First-principles data

V<sub>2</sub>SSe<sub>3</sub> (space group Pmm2, orthorhombic)
functional: rVV10
formation enthalpy: -0.73 eV/atom